DFT results

GGA-PBEsol run on Rb2LiYF6 (Fm-3m) finished: mean atomic volume = 15.4 Å^3/atom
GGA-PBEsol run on Ba₂Cd₃AuGe₄ (C222) finished: DOS within ~0.2 eV of EF = 0.206 states/eV per atom, Voigt–Reuss–Hill shear modulus = 30.71 GPa, isotropic Young's modulus in the Voigt–Reuss–Hill (VRH) scheme = 78.71 GPa, Poisson's ratio (Voigt–Reuss–Hill average) = 0.281, longitudinal sound speed in the polycrystalline material = 3.604 km s⁻¹, S-wave velocity of the polycrystalline material = 1.987 km s⁻¹
PET-OMat-S (machine-learned potential) run on Sc₂Zr₂BiSb (I4mm) finished: lowest zone-center optical phonon frequency (negative if imaginary) = 71.60 cm-1
GAM run on Ga₆P₂AsSb₃ (P3m1), [0001] axis strained uniaxially by +2.4% (remark: without LO-TO splitting) finished: highest Γ-point phonon frequency = 328 cm-1
MACE-MPA-0 (machine-learned potential) run on Ni₅Si (Cmmm) finished: Voigt–Reuss–Hill shear modulus = 82.20 GPa, isotropic Young's modulus in the Voigt–Reuss–Hill (VRH) scheme = 217.4 GPa, Poisson's ratio (Voigt–Reuss–Hill average) = 0.323, longitudinal sound speed in the polycrystalline material = 6.171 km s⁻¹, S-wave velocity of the polycrystalline material = 3.158 km s⁻¹, Debye temperature (elastic) = 476.5 K
r²SCAN run on TaHfSi (Fmmm), lattice fixed to that of TaNbSi finished: λep = 0.344, 300 K electron mean free path = 6.632 nm
r²SCAN run on MoIr₃ (Pm3̄m) finished: highest Gamma-point phonon wavenumber of the calculated cell = 192.5 cm-1, Poisson's ratio (Voigt–Reuss–Hill average) = 0.242, longitudinal sound speed in the polycrystalline material = 5.863 km s⁻¹, S-wave velocity of the polycrystalline material = 3.420 km s⁻¹, Debye temperature (elastic) = 463.2 K
SevenNet-l3i5 (machine-learned potential) run on ZrCoZnIn (F4̄3m) finished: mean atomic volume = 16.5 Å^3/atom
HSE run on TiRh₇ (Fm3̄m) (remark: without LO-TO splitting) finished: highest Γ-point phonon frequency = 264 cm-1
r²SCAN run on Si₄GeSn₃ (Cmm2), under biaxial strain of +1.5% in the (001) plane finished: unit cell dimension a = 8.367 angstrom, cell parameter along the b axis = 8.475 angstrom, cell parameter along the c axis = 5.862 angstrom, ρ = 4.323 g/cm³, mean nearest-neighbour distance = 2.507 angstrom, minimum first-shell distance around Si = 2.446 angstrom
vdW-DF run on HgP₂ (P6₃/mmc) finished: enthalpy of formation = -0.07 eV atom⁻¹
r²SCAN run on Cs₃At₂IBr₃Cl₃ (Cm) finished: static εr = 8.2
EAM (force field) run on Mo₃Co (Pm3̄n) finished: longitudinal sound speed in the polycrystalline material = 5.937 km s⁻¹, S-wave velocity of the polycrystalline material = 3.187 km s⁻¹, Debye temperature (elastic) = 426.5 K
evGW0@PBEsol run on YAgSSe (Cmm2) finished: computed Eg^dir = 1.824 eV
vdW-DF3-opt2 run on B₄PAsSb₂ (Amm2) finished: mean atomic volume = 15.3 Å^3/atom
r²SCAN run on BeO₂ (Pa3̄), under biaxial strain of -1% in the (001) plane finished: mean atomic volume = 6.4 Å^3/atom
MACE-MPA-0 (machine-learned potential) run on RbCuSe (I4/mmm) (remark: without LO-TO splitting) finished: highest Γ-point phonon frequency = 325 cm-1
GGA-PBEsol run on Ba₂SrLa₃N₃O₃ (Cm) (remark: doubtful: it relaxed to a cell whose proportions differ from the given one's by over 8%) finished: average high-frequency dielectric constant = 6.570, zero-frequency electronic refractive index (directional average) = 2.563
r²SCAN run on AlGa (P6̄m2) (remark: doubtful) finished: Fermi velocity averaged over the Fermi surface = 15.89 10⁵ m/s
HSE06+D3(BJ) run on 2H-NbSe₂, under biaxial strain of +3% in the (0001) plane finished: DOS within ~0.2 eV of EF = 0.801 states/eV per atom, ΔE vs. the undeformed cell = 24.74 meV per atom, ⟨σ∥⟩ (tension positive) = 5.996 GPa
GGA-PBEsol run on SrCa₃S₄ (R3̄m) finished: Debye temperature (elastic) = 419.9 K
LDA run on Mg₂HfZrRh₄ (P4/mmm) finished: DOS within ~0.2 eV of EF = 0.267 states/eV per atom
LDA run on PbCaF₄ (I4₁/amd) finished: lowest zone-center optical phonon frequency (negative if imaginary) = 91.18 cm-1
rVV10 run on Ge₃S₅Se (Cm), +3% (001) biaxial strain, out-of-plane dimension fixed (remark: without LO-TO splitting) finished: highest Γ-point phonon frequency = 340 cm-1